DFT results

crystal & space group & case & theory & DOS within ~0.4 eV of E_F [states/eV per atom] \\
\hline
GaAl₂N₂As & P1 & neutral Al antisite on the As site (AlAs) (site 2 of 2), 24 atoms per supercell & optB88-vdW & 0.116 \\